Simulation summary

Q: What does r²SCAN+rVV10 give for AlN:Y (layered hexagonal, planarity enforced, 16.7% of all cation sites, alternate (0001) planes doped) (fully relaxed Al40Y8N48 supercell)?
A: The mean net Bader charge of Al is 2.50 e, the mean net Bader charge of Y is 1.96 e and the mean net Bader charge of N is -2.41 e.

Q: What does r²SCAN+rVV10 give for layered hexagonal (held flat) AlN with In on 16.7% of the cation sites and La on 16.7% of the cation sites (stress-free, one quasi-random Al32In8La8N48 cell)?
A: The mean net Bader charge of Al is 2.49 e, the mean net Bader charge of In is 1.54 e, the mean net Bader charge of La is 1.80 e and the mean net Bader charge of N is -2.21 e.